Calculated properties

RPBE//rev-vdW-DF2 run on reaction dmbd* → CH3C(CH)C(CH2)CH3* + H* on Ru(10-15), dmbd: 2,3-dimethylbutadiene (remark: not checked against measurements) finished: reaction energy (each species adsorbed separately) = 0.52 eV
optB88-vdW//rev-vdW-DF2 run on Mo(PF2)* → Mo* + PF2* on the Mo(110) surface (remark: this method puts whole depositions too far uphill) finished: reaction energy (each species adsorbed separately) = -0.11 eV